orthorhombic ZnVAlO4 (Imma) was studied in r2SCAN, where its electronic density of states near the Fermi level (within about 0.4 eV) equals 0.193 states/eV per atom, its spin polarization near the Fermi level equals 100 % and its largest atomic spin magnetic moment equals 1.643 μ_B. Molybdenum on the palladium site (MoPd) (10-fold site) in orthorhombic Pd3S (Cmcm) (1 out of 24) was studied in HSE06, where its electronic density of states near the Fermi level (within about 0.4 eV) equals 0.332 states/eV per atom. Within SG4, orthorhombic ScHfIr2 (Immm) is found to have an electronic density of states near the Fermi level (within about 0.4 eV) of 0.525 states/eV per atom. Within OFR2, tin on the indium site (SnIn) in trigonal La2Pd4InAl (P-3m1) (1 out of 4) is found to have an electronic density of states near the Fermi level (within about 0.4 eV) of 0.564 states/eV per atom. Magnesium on the nickel site (MgNi) in cubic NiAl2O4 (Fd-3m) (1 out of 4) was studied in r²SCAN-L, where its electronic density of states near the Fermi level (within about 0.4 eV) equals 0.173 states/eV per atom, its spin polarization near the Fermi level equals -100 %, its total magnetic moment per cell equals 6 μ_B and its largest atomic spin magnetic moment equals 1.662 μ_B. Within GFN1-xTB (tight binding), orthorhombic SnGe11 (C222) is found to have an electronic density of states near the Fermi level (within about 0.4 eV) of 0.069 states/eV per atom. Within r2SCAN, lithium on the gold site (LiAu) in rhombohedral Ni2AuSn4 (R-3m) (1 out of 4) is found to have an electronic density of states near the Fermi level (within about 0.4 eV) of 0.353 states/eV per atom. A neutral Zr interstitial in Zr2Sn (I4/mmm) (27-atom cell) was studied in LDA (remark: doubtful: the average over energy may be far from the value at the Fermi level itself, and can even change the other way), where its electronic density of states near the Fermi level (within about 0.4 eV) equals 0.810 states/eV per atom. Within r2SCAN, B2 VRu (Pm-3m) is found to have an electronic density of states near the Fermi level (within about 0.4 eV) of 1.547 states/eV per atom. Within r2SCAN, neutral gold on the copper site (AuCu) in cubic LaAuCu4 (F-43m) (24-atom host supercell) is found to have an electronic density of states near the Fermi level (within about 0.4 eV) of 0.437 states/eV per atom. Gallium on the silicon site (GaSi) in hexagonal Mn5Si3 (P63/mcm) (1 out of 12) was studied in HSE06, where its electronic density of states near the Fermi level (within about 0.4 eV) equals 0.318 states/eV per atom, its spin polarization near the Fermi level equals -28.14 %, its total magnetic moment per cell equals 62.27 μ_B and its largest atomic spin magnetic moment equals 3.651 μ_B. A neutral platinum interstitial (Pt_i) in hexagonal PdPtGe (P63mc) (36-atom host supercell) was studied in PBEsol, where its electronic density of states near the Fermi level (within about 0.4 eV) equals 0.370 states/eV per atom. trigonal Pd6BC (P312) was studied in PBEsol, where its electronic density of states near the Fermi level (within about 0.4 eV) equals 0.417 states/eV per atom, its G_VRH equals 58.75 GPa, its aggregate Young's modulus Y (VRH) equals 161.1 GPa, its highest Gamma-point phonon wavenumber of the calculated cell equals 579.3 cm⁻¹, its Pd3B–Pd3C mixing energy (P6322 endmembers as reference) equals 0.200 meV atom⁻¹ and its ν_VRH equals 0.371. Within MVS, a neutral nitrogen vacancy (VN) in rhombohedral Zr8C4N3O (R-3m) (32-atom host supercell) is found to have an electronic density of states near the Fermi level (within about 0.4 eV) of 0.259 states/eV per atom. Within WC, orthorhombic WNi2Si3 (Pmc21) is found to have an electronic density of states near the Fermi level (within about 0.4 eV) of 0.257 states/eV per atom. monoclinic WTaPt2 (C2/m) was studied in PBEsol, where its electronic density of states near the Fermi level (within about 0.4 eV) equals 0.651 states/eV per atom. Bi substituting for Sn (10-fold site) in Ti7Sn4 (C2/m) (1 in 12) was studied in r2SCAN, where its electronic density of states near the Fermi level (within about 0.4 eV) equals 0.966 states/eV per atom. Nb substituting for Pd in Pd (Fm-3m) (1 in 27) was studied in AM05, where its electronic density of states near the Fermi level (within about 0.4 eV) equals 1.440 states/eV per atom. A neutral platinum vacancy (VPt) (3-fold site) in rhombohedral Pt2S3 (R-3m) (40-atom host supercell) was studied in rev-vdW-DF2, where its electronic density of states near the Fermi level (within about 0.4 eV) equals 0.254 states/eV per atom. Within LDA, monoclinic Sc2Hf2Ir3 (C2/m) is found to have an electronic density of states near the Fermi level (within about 0.4 eV) of 0.415 states/eV per atom. A neutral indium vacancy (VIn) in cubic Hf6In2N (Fm-3m) (36-atom host supercell) was studied in HSE12s, where its electronic density of states near the Fermi level (within about 0.4 eV) equals 0.723 states/eV per atom. monoclinic Ti3VPdSi3 (Pm) was studied in r2SCAN, where its electronic density of states near the Fermi level (within about 0.4 eV) equals 0.843 states/eV per atom. WHfS4 (C2/m) was studied in BEEF-vdW, where its electronic density of states near the Fermi level (within about 0.4 eV) equals 0.519 states/eV per atom. orthorhombic ScInZnN (Cmcm) was studied in r2SCAN, where its electronic density of states near the Fermi level (within about 0.4 eV) equals 0.275 states/eV per atom.